Simulation summary

La2FeAlO6 [I4/m], +1.5% biaxial strain in the (001) plane by SevenNet-0 (machine-learned potential) (remark: not the ground state; without LO-TO splitting) → highest optical phonon frequency at Γ 681 cm⁻¹
Pt7Ni [Fm-3m], -1% biaxial strain in the (001) plane by PBEsol (remark: without LO-TO splitting) → highest optical phonon frequency at Γ 218 cm⁻¹
ordered CdSe0.25Te0.75 [P-4m2] by r²SCAN → computed minimum direct band gap 1.033 eV
Ruddlesden-Popper K3Zn2F7 by rVV10 → computed minimum direct band gap 5.324 eV
Au6LiAg [Cmmm] by MS-B86bl (remark: doubtful: it includes the strain energy of another functional's geometry) → E_f -0.20 eV/atom
MgLaCuP2 [P3m1] by r²SCAN (remark: without LO-TO splitting) → highest optical phonon frequency at Γ 375 cm⁻¹
KZn2AlS4 [I-42m] by r²SCAN → E_f -1.11 eV/atom
Sr2LuAsO6 [Fm-3m] by MACE-MPA-0 (machine-learned potential) → G_Hill 86.83 GPa, Hill Young's modulus E_H 217.4 GPa, C11 292.2 GPa, C12 72.83 GPa, C44 74.24 GPa, highest phonon frequency at q = 0 for the cell used in the calculation 767.2 cm⁻¹
Sb2O2S [Pnnm] by BLYP → m_e* 0.25 m_0
Sc2InGa2N5 [I4mm] by HSEsol → computed VBM–CBM gap 1.78 eV
BaSr2CaSe4 [P2/m] by mBEEF → atomic volume 31.8 Å3/atom
ordered Mg0.5Hg0.5S [R-3m] by PBEsol → ε(0) 8.6